Simulation summary

| formula | symmetry | method | permittivity at 633 nm (ε1) | permittivity at 633 nm (ε2) |
|---|---|---|---|---|
| Sc8BiS4 | #87 | DFT (r2SCAN) | -2.1 | 15 |
| Nb2YSi2 | #139 | DFT (r2SCAN) | 6.7 | 25 |
| In2Ag4La | #139 | DFT (r2SCAN) | -5.6 | 25 |
| AuPt2Ge4 | #166 | DFT (r2SCAN) | -9.5 | 20 |
| fluorite-type ZrH2 | - | DFT (r2SCAN) | -1.6 | 19 |
| PtHf2Ge2 | #12 | DFT (r2SCAN) | 7.3 | 20 |
| Zn5IrTi2 | #55 | DFT (r2SCAN) | -3.0 | 19 |
| Al2Pt2NiMnTi2 | #115 | DFT (r2SCAN) | 17 | 20 |
| Cu2AgZn | Cmcm | DFT (r2SCAN) | -20 | 6.3 |
| In4NiCa | #51 | DFT (r2SCAN) | -14 | 28 |
| RuFeMgP2 | #119 | DFT (r2SCAN) | 3.2 | 15 |
| ZnCuNiCa | #160 | DFT (r2SCAN) | -7.9 | 12 |
| IrCuTe4 | #12 | r2SCAN+rVV10 | -4.9 | 23 |
| MoTa6 | #166 | DFT (r2SCAN) | -0.57 | 13 |
| ZrCoIn5 | P4/mmm | DFT (r2SCAN) | 9.1 | 22 |
| Rh5HfAs | #123 | DFT (r2SCAN) | 6.3 | 21 |